Calculated properties

PBEsol predicts that ordered In0.75Ga0.25Sb (space group No. 6) has a shear modulus (Hill average) of 21.30 GPa, a Young's modulus (Hill average) of 55.05 GPa, a Poisson's ratio (Hill average) of 0.292, a Vickers hardness (empirical estimate) of 3.217 GPa, a longitudinal speed of sound in a polycrystal of 3.579 km/s and a transverse speed of sound in a polycrystal of 1.940 km/s.
MACE-MPA-0+D3(BJ) (machine-learned potential) gives Hf2ThO3I6 (space group No. 8) a shear modulus (Hill average) of 12.28 GPa, a Young's modulus (Hill average) of 33.12 GPa, a highest zone-centre vibration of the computed cell of 479.4 cm⁻¹, an energy of mixing from ThOI2 and HfOI2 in the R3m structure of 35.78 meV/atom and a Poisson's ratio (Hill average) of 0.348.